Q: What does HSE06 hybrid DFT give for a (100)-cut slab of MgNi2Si2 (about 11 Å thick (on the ordered crystal's own axes), with Sc for the outermost Mg)?
A: The average DOS within approximately ±0.2 eV of the Fermi level is 0.417 states/eV per atom.

Q: What does HSE03 give for LaBiO3 in R-3?
A: The calculated bandgap is 3.8 eV.